r²SCAN+rVV10 predicts that EtSH adsorbed on AlN(10-10), with one F on each top Al and one H on each top N (coverage 1.08 per nm², intact) has a deformation energy of the surface of 0.05 eV, a deformation energy of the adsorbate of 0.01 eV, an interaction energy of the deformed adsorbate and surface of -0.73 eV and a nonlocal dispersion term of the adsorption energy of -0.27 eV.
rev-vdW-DF2 gives cyclo[CH2CH2CH2CH2CH2] adsorbed on an Al/Cu-terminated θ-CuAl2(101) slab (remark: this method missed its lab check) an adsorption energy (negative if bound) of -0.38 eV and a formation energy (against CH4(g) and H2(g)) of 3.08 eV.
r²SCAN ΔSCF on r²SCAN+rVV10 geometries gives an N atom (in C6H20AlN3; bonded to H, 2 C and Al; donating an H bond to O; N-C 1.48 Å, N-Al 1.99 Å) of reacted Al(NMe2)3 (turned into C6H20AlN3 (with H2 from the slab, on O)) on OH-terminated α-quartz SiO2(0001) with 9.7 OH nm⁻² as geminal silanols (surface concentration Γ = 0.70 nm⁻²) (remark: its lab check passed, but had no case like this; other products may be lower) a core-level N 1s binding energy (from the vacuum level of the adsorbate-free surface, calibrated to one measured line) of 406.49 eV.
PBEsol (partly with r²SCAN force constants) + T-matrix and Boltzmann transport gives Si incorporated on the In sublattice in ZnInGaO4 (#160) (ordered model, q = +1, n_def = 1×10²⁰ cm⁻³, T = 300 K, BTE-RTA without phonon-carrier scattering) (remark: the same calculation in r2SCAN missed its lab check on dopants that give free carriers; the defect's scattering is probably a little low; the real, disordered material conducts heat much less well) a phonon mean free path (below which 50% of the heat is carried) of 200 nm.
HSE06 on r²SCAN geometries predicts that an O atom (bonded to 2 In and 2 Zn; 3.86 Å from the defect) at two interstitial H from a split H2 (charge 0; as one H on metal and a hydroxyl; the metals nearest to either H are Zn at 1.7 Å, Zn at 1.8 Å, Zn at 2.2 Å, In at 2.6 Å and In at 2.8 Å) in amorphous In-Ga-Zn-O (In:Ga:Zn = 2:1:3) (remark: such values missed their lab check; a learned potential made the glass) has a quadrupole coupling C_Q of ¹⁷O of -2.28 MHz.
PBEsol ΔSCF on r²SCAN+rVV10 geometries predicts that a C atom (in C6H18HfN3; bonded to 3 H and N; 2.0 Å above the adsorbate-free surface's top heavy atom; one of 5 alike) of the adsorbed product of the step Hf(NMe2)4 → Hf(NMe2)3* + NMe2* on beta-Ga2O3 (010) (clean surface) (surface concentration Γ = 0.73 nm⁻²) (remark: not checked against measurements; the surface is metastable, as it has a lower form; the product may have lower forms) has a core-level C 1s binding-energy shift (relative to C bonded to 3 H and N in gaseous Hf(NMe2)4, a mean over 8 such atoms) of 0.56 eV.
r²SCAN gives an O atom (bonded to 1 In and 3 Zn; 3.50 Å from the defect) at an O vacancy (charge +2; the missing O was bonded to 1 Ga and 3 Zn; nearest metals Zn at 2.0 Å, Zn at 2.1 Å, Zn at 2.1 Å, Ga at 2.5 Å and Zn at 3.2 Å) in amorphous In-Ga-Zn oxide (In:Ga:Zn = 1:3:6) (remark: such values missed their lab check; a learned potential made the glass) a quadrupole coupling C_Q of ¹⁷O of 1.59 MHz and a field-gradient asymmetry η of 0.44.
r²SCAN predicts that polar orthorhombic (Pca21) Hf0.5Zr0.5O2 with Al on 3.12% of the cation sites, Sc on 3.12% of the cation sites and compensating vacancies on 1.56% of the O sites (stress-free, one quasi-random Hf15Zr15AlScO63 cell, uniform polarization reversal with oxygen crossing the cation planes, through Pbcm) (remark: the same calculation in r2SCAN+rVV10 missed its lab check; real films switch at far lower fields) has an intrinsic coercive field from the path's steepest slope (forward) of 14.7 MV/cm and an intrinsic coercive field from the path's steepest slope (backward) of 14.4 MV/cm.
DD-r²SCAN predicts that vanadium incorporated on the Al sublattice in rhombohedral perovskite LaAlO3 (overall spin moment 2 μB when the defect charge is 0, 3 μB when it is -1) (remark: such barriers missed their lab check, and real ones can be far lower) has a classical capture barrier from the configuration-coordinate curves (electron capture at charge 0) of 0.08 eV and a Marcus capture barrier (electron capture at charge 0) of 0.07 eV.
RPBE at r²SCAN's lattice gives N on O's site next to N on O's site in alpha-Al2O3 (R-3c) (charge +1, C1 symmetry) a bond length N-N (at the defect) of 1.450 Å.
HSE06 gives Tc on Hf's site in monoclinic HfO2 (P21/c) (charge -1, spin 1, about C1 symmetry, nucleus: Hf with 7 O at 2.04 to 2.24 Å, 3.15 Å from the atom with the most spin) (remark: hardly checked against measurements for such a metal; the isotropic part lacks core polarization) an isotropic ¹⁷⁷Hf hyperfine coupling a of 9.74 MHz and an axial ¹⁷⁷Hf hyperfine coupling b (A∥ = a + 2b) of -0.26 MHz.
r²SCAN on r²SCAN+rVV10 geometries predicts that a C atom (in C2H5Zn; bonded to 2 H, C and Zn) of reacted ZnEt2 (split into C2H5ClZn (with Cl from the slab, on Cl) and C2H5 (on Ge)) on dimerized (100) surface of Si0.5Ge0.5 with (2×1) periodicity and one chlorine atom adsorbed on each dimer atom (surface concentration Γ = 0.82 nm⁻²) (remark: one random arrangement of the alloy; other products may be lower) has a Bader charge of C (ground state) of -0.35 e, a Bader charge of C (with the core hole, counting its charge) of -1.14 e and an adsorbate's gain of Bader electrons with the core hole (which overstates the charge transfer) of 0.23.
r²SCAN+rVV10 gives monoclinic P21/c ZrO2 with 12.5% cation-site Al doping and 3.12% of O sites vacant for charge compensation (Zr28Al4O62 SQS supercell, one configuration, matched to the polar phase's (001) plane at -2% biaxial strain, own lowest-energy orientation) an effective coordination number of Al of 5.5, a mean bond length of Al of 1.913 Å, an effective coordination number of Zr of 6.4, a mean bond length of Zr of 2.116 Å, an effective coordination number of O of 3.2 and a mean bond length of O of 2.083 Å.
HSE06 gives interstitial Mo (Mo_i) diffusion in diamond (C) (path: the lowest for long-range travel, charge 0) (remark: the same calculation in r2SCAN missed its lab check) a migration volume (positive if pressure raises the barrier) of 1.4 Å³, a slope of the migration barrier with tensile biaxial strain in the (001) plane (minimum over orientations) of -325 meV/%, a slope of the migration barrier with tensile biaxial strain in the (001) plane (maximum over orientations) of 61 meV/%, a slope of the migration barrier with tensile strain under uniaxial stress along [110] (minimum over orientations) of -305 meV/% and a slope of the migration barrier with tensile strain under uniaxial stress along [110] (maximum over orientations) of 158 meV/%.
r²SCAN+rVV10 gives HfO2 in the polar orthorhombic Pca2_1 structure with La replacing 3.12% and Y replacing 3.12% of the cations, charge-balanced by vacancies on 1.56% of the O sites (stress-free cell, one SQS of composition Hf30LaYO63, uniform +P to -P reversal, polar ↔ spacer layers) (remark: not checked against measurements) an energy of the reversed state relative to the start, with the dopants left in place of 19.0 meV per formula unit and a spontaneous polarization (half the charge switched along c) of 48.3 μC/cm².
r²SCAN+rVV10 on rescaled rev-vdW-DF2 geometries predicts that Nb in place of one Al atom 2.9 Å below the Al-terminated NiAl(100) surface (remark: the same calculation in rev-vdW-DF2 missed its lab check on pure metals) has a segregation energy (from the like site 5.7 Å deep, negative if this site is favored) of -0.21 eV.